At the r2SCAN+rVV10 level, Sn2CdO3 (space group P4/nmm) shows a calculated band gap E_g of 0.00 eV.
According to PBE, Cd3ZnS3Se (space group R3m, #160) ((10-10) biaxial strain, ε = +2.4%) has a ΔE vs. the undeformed cell of 7.102 meV/atom and an average in-plane normal stress (+ tensile, − compressive) of 1.963 GPa.
According to PBE+D3(BJ), Sn3S2Se4 (space group R3, #146) (under 2 GPa) has a calculated lowest direct bandgap of 0.774 eV.
According to r2SCAN+D3(BJ), W2Mo2Se3Te5 (space group Pm, #6) ((001) biaxial strain, ε = -1.5%) has an a of 6.049 Å, a b lattice parameter of 3.369 Å, a lattice constant c of 13.94 Å, a density of 8.388 g/cm3, an average nearest-neighbor distance of 2.637 Å and a shortest Mo–neighbor distance in the first coordination shell of 2.519 Å.